First-principles data

trigonal BaInTeO6 [P312] / r2SCAN / spin wave stiffness: 509 meV Å² / exchange stiffness: 1.4 pJ/m
orthorhombic Fe3Ni2Rh [Cmmm] / r2SCAN + spin-orbit coupling / orbital moments (spins along c, Rh): 0.036 μB / orbital moments (spins along a, Rh): 0.038 μB